Computed values

hexagonal BaHfAs2 (space group #194), neutral Hf monovacancy, supercell of 32 atoms by WC → density of states N(E) averaged over approximately E_F ± 0.4 eV 0.353 states/eV per atom
monoclinic CsTaP2O8 (space group #12), neutral Cs monovacancy, pure-element reservoirs, 48-atom supercell by r²SCAN → defect formation energy 6.74 eV